Simulation summary

Compound  Symmetry  Case  Method  Remark  Result
bare tungsten(110)  -  HfCl4 adsorbed on a full inhibitor layer of 1,3-diisopropylimidazol-2-ylidene (bound by IiPr → C9H15N2* + ½ H2; 1.3 per nm²), 1.48 nm² supercell  optB88-vdW//r²SCAN+rVV10  not checked against measurements  molecular adsorption energy (negative if bound) -2.15 eV
a-InGaZnO4 (cooling rate 270 K/ps)  -  In atom (bonded to 7 O; 2.78 Å from the defect) at interstitial H (charge +1; as a hydroxyl; nearest metals In at 2.6 Å, In at 2.7 Å, In at 2.8 Å, Ga at 2.8 Å and Zn at 2.9 Å)  r²SCAN  not checked against measurements; a learned potential made the glass; includes a lasting rearrangement of the glass; without the cell's charged background, about 0.2 eV higher per unit of positive charge; with the core hole its sign may differ  initial-state In 1s binding-energy shift (relative to its element's mean in the defect-free film) 0.00 eV; initial-state In 1s binding-energy shift (relative to the same atom without the defect) 0.14 eV
beta-Ga2O3  C2/m  gallium-site cobalt, charge -1, spin 3/2, on the Ga site with 6 O at a mean 2.00 Å, about Cs symmetry, nucleus: Ga with 4 O at 1.84 Å, 3.26 Å from the atom with the most spin  r²SCAN on HSE06 geometries  -  quadrupole coupling eQVzz/h of ⁶⁹Ga -19.4 MHz; net spin on the atom (in its Voronoi cell) 0.002 electrons
cubic Mo3Si  Pm-3n  randomly placed Mo atoms on Si sites, concentration 48% on the silicon sublattice, 12.0 per 100 sites overall  GGA-PBEsol  -  root-mean-square displacement of the atoms from their lattice sites 0.04 Å; largest principal strain against the perfect crystal at equal volume (in any cell, uncertain by up to 2 points) 0.1 %
SiI3OH adsorbate on a Mo/Si-terminated (110) slab of tetragonal MoSi2  -  -  detailed balance with unit sticking on optB88-vdW//rev-vdW-DF2  the same calculation in rev-vdW-DF2 missed its lab check on binding energies  log10 of the desorption rate constant in s⁻¹ (200 °C) -13.5; log10 of the desorption rate constant in s⁻¹ (300 °C) -8.1; log10 of the desorption rate constant in s⁻¹ (400 °C) -4.3
O-covered Cu(100) at a coverage of 11.8 O atoms/nm², starting from the clean surface  -  removal of one surface atom as Cu(g), 1.01 nm² surface cell  rev-vdW-DF2//r²SCAN+rVV10  not checked against measurements; a rebuilt layer, which a real surface needn't reach; an upper bound  removal energy (at the easiest site found, with any ligands taken from the surface) 3.67 eV
surface reaction RuCl4* + AlH3* ⟶ AlH3Cl* + RuCl3* on the Al-terminated RuAl(100) slab  -  -  r²SCAN+rVV10//rev-vdW-DF2  this method puts whole depositions too far uphill; a bond is so stretched that an adsorbate may be little more than its pieces  reaction energy (each species adsorbed separately) -0.51 eV
orthorhombic CN4Si2  Aea2  nitrogen-site boron, at the 8b Wyckoff position with 1 C nearest neighbours, average distance 1.21 Å  HSE  the host's gap may be too narrow  transition level above valence band (+2/+1) 1.37 eV; transition level below conduction band (+2/+1) 4.44 eV; transition level above valence band (+1/0) 3.06 eV; transition level below conduction band (+1/0) 2.75 eV; transition level above valence band (0/-1) 3.71 eV; transition level below conduction band (0/-1) 2.11 eV
O impurity at the coincidence interface of (110)-oriented Mo and (0001)-oriented Ti  -  one impurity atom per 1.05 nm², near-coincidence match of 15:14 surface cells, in-plane rotation 0.4°, misfit accommodated by straining the titanium 1.4% and -0.6%  RPBE  the same calculation in r2SCAN missed its lab check; an idealized interface, with no sites tried inside the Ti; the partner has distorted; a lower, rearranged form isn't counted; the host has moments that may be an artifact  Rice-Wang change in the work of separation per solute atom (negative if embrittling) (solute on the Ti fracture surface) -1.50 eV
Ta on W's site beside a vacancy of Se in free-standing monolayer 2H-WSe2  -  -  rev-vdW-DF2  a carrier spreads over the cell; such values missed their lab check  transition level above valence band (0/-1) 0.42 eV; transition level below conduction band (0/-1) 1.18 eV; transition level relative to the vacuum level (0/-1) -4.89 eV
amorphous In-Ga-Zn oxide (In:Ga:Zn = 4:2:3)  -  O atom (neighbours Ga at 1.81 Å (which has 3 O), Zn at 1.98 Å (4 O), In at 2.11 Å (5 O); 3.19 Å from the defect) at an O vacancy (charge +1; the missing O was bonded to 1 In, 1 Ga and 1 Zn; nearest metals Ga at 1.9 Å, Zn at 2.4 Å, In at 2.5 Å, Zn at 2.9 Å and In at 3.5 Å)  HSE06 on r²SCAN geometries  a learned potential made the glass; it may ionize in a larger cell; this form is never the stable one in HSE06  net s spin on the atom (in its PAW sphere) 0.008 electrons; net p spin on the atom (in its PAW sphere) 0.048 electrons
clean (111) surface of rhodium  -  surface Rh atom (bonded to 9 Rh, and to Se of the adsorbate; 0.1 Å above the adsorbate-free surface's top heavy atom) beside reacted H2Se (split into Se (on Rh) and 2 × H (on Rh)), θ = 1.01 nm⁻²  r²SCAN+rVV10  other products may be lower  shortest bond length Rh-Rh 2.63 Å; longest bond length Rh-Rh 2.74 Å; bond length Rh-Se (to the adsorbate) 2.36 Å
a Ge vacancy near the interface of pseudomorphic Si0.5Ge0.5 on Si(001)  -  7.8 Å into the Si0.5Ge0.5 from interface 1, at a site bonded to 2 Ge + 2 Si  HSE  one site in one model  net spin moment (charge state 0) 0.00 μB; shortest distance across the vacancy, Ge-Ge (charge state 0) 2.93 Å
C15 CaPd2  -  geometry optimized at the r²SCAN level  r²SCAN + Boltzmann transport with a constant mean free path  this method missed its lab check; the bands' parts of the mean Hall coefficient nearly cancel, so unequal scattering could change even its sign  ordinary weak-field Hall coefficient at 295 K (negative if electron-like) -1.01 ×10⁻¹⁰ m³/C
c-Ge (Fd-3m) at a substitutional P doping level of 8.1×10²⁰ cm⁻³ (atomic fraction 1.85%)  -  periodic dopants in charge state q = 0, undoped lattice parameters from r2SCAN, w/o SOC, CB edge taken as Ec(L)  r²SCAN  not checked against measurements; the sampled k-points may miss some valleys  Fermi level above the conduction band edge (undoped host with as many electrons in jellium) 0.432 eV
O_i defect in amorphous In-Ga oxide, cation ratio In:Ga = 1:1  -  at a site where it rests at charge 0 as a peroxide ion, with O bonded to Ga at 1.89 Å, In at 2.21 Å, and O bonded to In at 2.15 Å, Ga at 2.27 Å, In at 2.37 Å  r²SCAN  a learned potential made the glass; not checked against measurements, and a related check on crystals missed; the RPA puts such levels lower in energy; one site in one model  transition level below conduction band (0/-2) 0.76 eV
Si-terminated IrSi(011) with one Ir atom 0.6 Å below the surface replaced by Ge  -  lattice parameters b < a < c, Ge moves off the lattice site on relaxation  r²SCAN+rVV10 on rescaled rev-vdW-DF2 geometries  the same calculation in rev-vdW-DF2 missed its lab check on pure metals; metastable, as the impurity lies lower away from the site  substitution energy (Ge taken from solid Ge, Ir returned to solid Ir) 0.83 eV
gas-phase electron–HCOOH collision process yielding the HOCH⁺ fragment ion, a neutral O atom and 2 free electrons  -  parent molecule: formic acid  CCSD(T)//ωB97X-D3(BJ)  -  thermochemical threshold energy at 0 K 16.35 eV
butanal adsorbed on Si0.5Ge0.5(100)-(2×1), with one H on each dimer atom  -  coverage 0.82 per nm², reacted: C4H9O (with H from the surface, on Si)  ωB97M-V//r²SCAN+rVV10  not checked against measurements; one random arrangement of the alloy; other products may be lower  reactive adsorption energy from the gas (negative if exothermic) -2.03 eV
gas-phase dissociative electron attachment e⁻ + GeH(OMe)3 → Ge(OMe)3⁻ + H  -  -  ωB97M-V//ωB97X-D3(BJ)  not checked against measurements  thermochemical threshold energy at 0 K 0.85 eV
the reaction MoOCl* → MoCl* + O* on Mo(110)  -  -  RPBE//rev-vdW-DF2  this method puts whole depositions too far uphill  reaction energy (each species adsorbed separately) -0.09 eV
gaseous SnMe3(NMe2)  -  name: (dimethylamido)trimethyltin  ωB97X-D3(BJ)  -  Sn-C distance (center to ligand) 2.128 Å; Sn-N distance 2.034 Å; smallest C-Sn-C angle 111 degrees; largest C-Sn-C angle 113 degrees; smallest C-Sn-N angle 106 degrees; largest C-Sn-N angle 110 degrees
monoclinic HfO2  -  interstitial lithium atom, charge 0, spin 1/2, about C1 symmetry, nucleus: Hf with 7 O at 2.03 to 2.25 Å, 3.65 Å from the atom with the most spin  PBEsol on HSE06 geometries  this charge is never the stable one  net spin on the atom (in its Voronoi cell) 0.011 electrons
a free-standing (100) film of 6 cation layers cut from polar orthorhombic (Pca21) Hf0.5Zr0.5O2  -  polar axis c, Hf and Zr in alternate planes, with 1 NH3 taken up on each face per 26 Å² cell  r²SCAN+rVV10  not checked against measurements; sensitive to the arrangement of H  vacuum level at the polarization's positive face minus that at its negative face -0.23 eV; change in ionisation energy from the bare film (from the bulk band edge, mean of both faces) -1.18 eV
SiOCN glass (H atomic fraction 11%, model stoichiometry Si40O40N18C10H14)  -  one triplet O2 molecule, at one cell's bottleneck, in a ring of 11 Si, 1 C, 3 N and 7 O atoms, centred 2.2 Å from the nearest atom of the undisturbed glass, closest contact O to H 2.36 Å  PBE0-D3(BJ) on r²SCAN+rVV10 geometries  not checked against measurements; the glass is a bond-switching model; the search can miss sites where the gas takes an electron or reacts  barrier to permeation (highest point of the easiest path through the glass, relative to the free gas) 0.11 eV; barrier to diffusion (highest point of the easiest path through the glass, relative to the lowest site) 0.34 eV
gas-phase ion-pair formation e⁻ + SiMe2Ph → SiMe2⁺ + Ph⁻ + e⁻  -  -  PBE0-D3(BJ)//ωB97X-D3(BJ)  not checked against measurements  thermochemical threshold energy at 0 K 9.96 eV
SiMe3(OMe) adsorbed on bare Ru(0001)  -  molecular adsorbate, areal density 0.99 nm⁻²  r²SCAN+rVV10  -  shortest bond from adsorbate O to surface Ru 2.33 Å; largest change in Si-O bond length on adsorption 0.045 Å; largest change in C-H bond length on adsorption 0.027 Å; largest change in C-O bond length on adsorption 0.022 Å
single gas-phase pair of neutral Ni and Rh atoms  -  lowest electronic state found, unrestricted calculation  scalar-relativistic r²SCAN  -  net number of unpaired spins (1.3 Å apart) 1; net number of unpaired spins (1.4 Å apart) 1; net number of unpaired spins (1.5 Å apart) 3; net number of unpaired spins (1.6 Å apart) 3; net number of unpaired spins (1.8 Å apart) 3; net number of unpaired spins (2 Å apart) 3
SiH4 adsorbed on Ge(110), with one H on each top Ge atom  -  coverage 0.74 per nm², intact  RPBE-D3//r²SCAN+rVV10  not checked against measurements  adsorption energy (negative if bound) -0.15 eV
monoclinic (P21/c) Hf0.5Zr0.5O2 with Al on 6.25% of the cation sites and compensating vacancies on 1.56% of the O sites  -  clamped to the polar phase's (001) plane at +2% biaxial strain, in its own lowest orientation, one quasi-random Hf15Zr15Al2O63 cell  LDA  not checked against measurements  shortest edge of the pseudocubic cell 5.075 Å; middle edge of the pseudocubic cell 5.077 Å; longest edge of the pseudocubic cell 5.282 Å
HN(CH3)2 adsorbed on N-terminated ε-TaN(10-11)  -  -  optB88-vdW//rev-vdW-DF2  the same calculation in rev-vdW-DF2 missed its lab check on binding energies  harmonic free energy of adsorption at 10 Pa (200 °C) -0.71 eV; harmonic free energy of adsorption at 10 Pa (300 °C) -0.45 eV; harmonic free energy of adsorption at 10 Pa (400 °C) -0.21 eV
a-In–Ga–Zn–O with cation ratio In:Ga:Zn = 1:3:2  -  O atom (bonded to 2 Ga and 1 Zn; 2.47 Å from the defect) at an O vacancy holding one H (charge -1; as H on metal; the missing O was bonded to 2 In and 1 Ga; nearest metals Ga at 1.8 Å, In at 1.8 Å, In at 2.0 Å, Ga at 3.2 Å and Ga at 3.2 Å)  LAK on r²SCAN geometries  such values missed their lab check; a learned potential made the glass; it may ionize in a larger cell; metals trap two of the electrons, and in HSE06 such forms are almost never as stable as charge +1  quadrupole coupling C_Q of ¹⁷O 5.19 MHz